Simulation summary

Compound; Functional; Result
a-Ti0.50Si0.50/Si interface model 1 with Se_Si in plane 2 (site 1, 4 Si in the first shell); a tunnelling model on r2SCAN (VASP, relaxed); log10(contact resistivity in ohm-cm²) -9.42
Cu Σ9(221) GB with S substituted at the large-volume site in a 2× supercell; r2SCAN (VASP, on a learned potential's structure, coarse mesh); ΔE_seg per defect -0.553 eV
sample 13 of Si0.5Ge0.5 contacted by amorphous Ti0.50(Si,Ge)0.50 with the Si atom at site 2 of plane 4 (adjacent to 2 Ge and 2 Si) replaced by Se; a tunnelling model on HSE06+SOC; log10(contact resistivity in ohm-cm²) -9.43
Mo Σ5(310) GB with two C interstitials (sites 1 and 2) in a 2× supercell; r2SCAN (our DFT code, on a learned potential's structure, mesh ang: 32); "ΔE_seg per defect -1.97 eV; grain boundary energy -0.139 J/m^2"